Computed values

Boltzmann equation in r²SCAN+rVV10 run on Hg2CdTe2S in Cmc2_1, No. 36 finished: off-diagonal share of the lattice thermal conductivity at 300 K from r2SCAN Boltzmann transport = 19.77 %, lattice thermal conductivity anisotropy ratio κ_max/κ_min at 300 K (BTE, r2SCAN) = 1.27, 300 K lattice thermal conductivity (LTC) in the lowest-κ direction from r2SCAN Boltzmann transport calculations = 0.40 W m⁻¹ K⁻¹, average frequency-normalised phonon linewidth at 300 K (Boltzmann transport, r2SCAN) = 7.17 %, r²SCAN+rVV10 κ_l,avg at T = 300 K = 0.449 W m⁻¹ K⁻¹
G0W0@r²SCAN, with spin-orbit coupling where it matters, at 300 K run on AgIn2AsS2 in Cc, No. 9, start: r²SCAN, carriers: electrons finished: G0W0 electron density-of-states effective mass = 0.11 m_0
r²SCAN+rVV10 run on BiIn3Te2 in P3m1, No. 156 finished: magnetic moment = 0.00 Bohr magnetons per atom
Boltzmann equation in r²SCAN+rVV10 run on CsGaSe3 in P21/c finished: off-diagonal share of the lattice thermal conductivity at 300 K from r2SCAN Boltzmann transport = 24.59 %, lattice thermal conductivity anisotropy ratio κ_max/κ_min at 300 K (BTE, r2SCAN) = 1.52, 300 K lattice thermal conductivity (LTC) in the lowest-κ direction from r2SCAN Boltzmann transport calculations = 0.31 W m⁻¹ K⁻¹, average frequency-normalised phonon linewidth at 300 K (Boltzmann transport, r2SCAN) = 4.10 %, r2SCAN BTE lattice thermal conductivity at 300 K, averaged over x, y and z = 0.38 W m⁻¹ K⁻¹